r2SCAN+rVV10 shifted to the HSE06 gap predicts that triclinic HgIn2Te2Se2 in P1 has a n(0) of 2.94, a clamped-ion dielectric permittivity ε(∞) of 8.62, a refractive index at 589 nm of 3.42, a long-wavelength Δn of 0.153, a double refraction for 589 nm light of 0.274 and a photon energy at which the direct absorption coefficient reaches 1 μm⁻¹ of 1.36 eV.

r2SCAN gives tetragonal CeIrIn5 in P4/mmm an electronic density of states at the Fermi level N(E_F) of 0.50 per eV per atom.

r2SCAN shifted to the HSE06 gap predicts that orthorhombic LiMnSnS4 in Imma has a n(0) of 2.87, a clamped-ion dielectric permittivity ε(∞) of 8.25, a refractive index at 589 nm of 2.50, a long-wavelength Δn of 0.152, a double refraction for 589 nm light of 0.433 and a photon energy at which the direct absorption coefficient reaches 1 μm⁻¹ of 1.14 eV.

r2SCAN+rVV10 gives orthorhombic NaOH·4H2O in P2_12_12_1 an elastic stiffness constant C11 of 26.2 GPa, an elastic stiffness constant C12 of 8.5 GPa, an elastic stiffness constant C13 of 11.0 GPa, an elastic stiffness constant C22 of 26.8 GPa, an elastic stiffness constant C23 of 12.7 GPa and an elastic stiffness constant C33 of 43.3 GPa.

r2SCAN predicts that tetragonal Y2CoAu in P4/mmm has a ħω_p (intraband, unscreened) of 4.07 eV, a smallest eigenvalue of the unscreened plasma frequency tensor of 2.27 eV, a first (lowest) plasmon energy of 12.05 eV, a solar absorptance of an opaque sample of 46 %, a visible light transmittance of a 10 nm film of 35 % and a width of the hyperbolic region of 0.00 eV.

r2SCAN predicts that monoclinic Sr3Cu2Si4 in C2/m has a free-carrier plasma frequency of 3.25 eV, a root mean square (RMS) electron velocity on the Fermi surface of 4.68 ×10⁵ m/s, a ρ_0λ product of 23.9 ×10⁻¹⁶ Ω m², a minimum unscreened plasma frequency of 1.79 eV, a maximum Drude plasma frequency of 3.99 eV and a resistivity–mean free path product along the best axis of 16.9 ×10⁻¹⁶ Ω m².

r2SCAN+rVV10 predicts that triclinic C5H10Cl3MoO2 in P-1 has an O 2p electron count per atom (filled states) of 4.4, a centroid of the occupied O 2p PDOS (E_VBM = 0) of -4.90 eV, a Cl 3p electron count per atom (filled states) of 5.4 and a centroid of the occupied Cl 3p PDOS (E_VBM = 0) of -2.74 eV.

r2SCAN predicts that D019 Mg3Sn has an optical reflectivity R at 450 nm of 78 %, an optical reflectivity R at 550 nm of 76 %, an optical reflectivity R at 633 nm of 78 % and an optical reflectivity R at 650 nm of 79 %.